First-principles data

1. LiNaNb2Se6 (space group Amm2): DFT (PBEsol) CBM effective mass 0.59 m_0
2. MgSe (space group P42/mnm): DFT (PBEsol) CBM effective mass 0.20 m_0
3. RbScS2 (space group R3m): DFT (r2SCAN) CBM effective mass 0.82 m_0
4. Ca2MgH6 (space group P-3m1): LMBJ CBM effective mass 0.63 m_0
5. Ba2OTe (space group P4/nmm): DFT (PBEsol) CBM effective mass 0.36 m_0
6. USbAsO6 (space group Cm), (1+1) SL: r2SCAN+D3(BJ) (remark: doubtful) CBM effective mass 6.51 m_0
7. PbSnSe2 (space group R3m): DFT (PBEsol) (remark: doubtful: the gap is so narrow that the bands may be inverted) CBM effective mass 0.23 m_0
8. Sr2SiGeO6 (space group P4/mmm), (1+1) SL: DFT (PBEsol) CBM effective mass 0.24 m_0